r2SCAN meta-GGA predicts that Mn6AlGe(1 1 3) in P4/mmm, #123 has an electron work function of 4.37 eV.
r2SCAN+rVV10 predicts that AgRuS3 in P3m1 (remark: the magnetic order is undecided) has a largest atomic magnetic moment of 0.20 μB, a μ_0M_s of 0.00 T, an absolute spin polarisation at the Fermi level of 0.00 % and an energetic preference for ferromagnetism over the lowest-lying alternative ordering of -1 meV per magnetic atom.
r2SCAN meta-GGA predicts that SrRu4O12 in Im-3, #204 (remark: the magnetic order is undecided) has a magnetic moment per atom of 0.24 μ_B/atom.
r2SCAN+U gives YPtGaO5 in P212121 a ΔEf of -2.23 eV per atom.
r2SCAN meta-GGA gives Al4SiC2 in R-3m, #166 a cell volume per atom of 13.2 A^3/atom.
r2SCAN+DMFT at 600 K, paramagnetic gives BaNb5O8 in P4/m, #83 a DMFT mass renormalization of 1.10, a DMFT Sommerfeld coefficient per mole of formula units of 4.9 mJ/(mol K²), a maximum DMFT instantaneous local moment √⟨m_z²⟩ of 1.53 μB, a largest PM-state long-lived site magnetic moment along one axis calculated with DMFT of 0.07 μB and an Eg (DMFT, paramagnetic) of 0.0 eV.
r2SCAN meta-GGA predicts that Co2NiCu6 in P-3m1, #164 has a compression modulus of 178 GPa.
r2SCAN+rVV10 gives rock salt SnS in Fm-3m, #225 a ρ of 5.19 g/cm^3, an energy above the lowest-energy combination of other phases of 90 meV atom⁻¹, a cohesive energy per atom of 3.70 eV per atom and a DOS at EF of 0.01 per eV per atom. Experiment gives SnS (Pnma) a cohesive energy of 682 kJ/mol (heats of formation). Experiment gives SnS (herzenbergite, GeS type, Pnma) a density of 5.197 g/cm³ (298 K, X-ray diffraction).
r2SCAN meta-GGA gives SrIn2ZrN4 in P3_121, #152 a calculated lowest direct bandgap of 2.02 eV.
r2SCAN meta-GGA gives Mg8VO9 in P-31m a largest atomic magnetic moment of 2.13 μB, a μ_0M_s of 0.00 T and an energetic preference for ferromagnetism over the lowest-lying alternative ordering of -274 meV per magnetic atom.
r2SCAN meta-GGA gives Ca3La2Fe2Nb2As2N6S in I4/mmm, #139 a magnetic moment per atom of 0.00 μ_B/atom.
r2SCAN+rVV10 gives FeGa3O6 in R3m a cell volume per atom of 10.7 A^3/atom.
r2SCAN meta-GGA gives Fe11Co5 in Pm-3m a largest atomic magnetic moment of 2.91 μB, a μ_0M_s of 2.45 T, an absolute spin polarisation at the Fermi level of 38 % and an energetic preference for ferromagnetism over the lowest-lying alternative ordering of 108 meV per magnetic atom.
r2SCAN meta-GGA gives CaVC in P-1, #2 a ΔEf of -0.34 eV per atom.
r2SCAN+DMFT at 600 K with a fixed double counting, paramagnetic gives Mn4Ni3Cu8Au in P4/mmm (double counting: fixed, kelvin: 600) an Eg (DMFT, paramagnetic) of 0.0 eV, a largest PM-state long-lived site magnetic moment along one axis calculated with DMFT of 3.50 μB and a maximum DMFT instantaneous local moment √⟨m_z²⟩ of 3.64 μB.
r2SCAN meta-GGA predicts that CrAg in P4/mmm, #123 has a cell volume per atom of 16.3 A^3/atom.
r2SCAN+rVV10 gives CdZn2TeSe2 in Cc, #9 an energy above the lowest-energy combination of other phases of 51 meV atom⁻¹ and a cohesive energy per atom of 2.77 eV per atom.
r2SCAN meta-GGA predicts that YAuRu2O6 in P4/nbm, #125 has a ρ of 8.34 g/cm^3, an energy above the lowest-energy combination of other phases of 344 meV atom⁻¹ and a cohesive energy per atom of 5.11 eV per atom.
r2SCAN meta-GGA gives Th2NiP2(11-28) in P6_3/mmc, #194 (spin polarisation off) an electron work function of 3.02 eV.
r2SCAN+rVV10 predicts that Au2VSb in Pmmn has a ρ of 12.55 g/cm^3, an energy above the lowest-energy combination of other phases of 12 meV atom⁻¹, a cohesive energy per atom of 3.97 eV per atom and a DOS at EF of 0.35 per eV per atom.
r2SCAN+rVV10 predicts that BiCuInSe4 in R-3m, #166 has a ρ of 6.49 g/cm^3, a cohesive energy per atom of 3.33 eV per atom and a DOS at EF of 0.219 per eV per atom.
r2SCAN meta-GGA predicts that MnNi4Al6 in Immm, #71 has a ρ of 5.32 g/cm^3, an energy above the lowest-energy combination of other phases of 71 meV atom⁻¹, a cohesive energy per atom of 4.47 eV per atom and a DOS at EF of 0.29 per eV per atom.
r2SCAN meta-GGA predicts that MoNi4P in Cmcm, #63 has a magnetic moment per atom of 0.00 μ_B/atom.
r2SCAN meta-GGA gives Be2AlF7 in R-3, #148 a ΔEf of -3.64 eV per atom.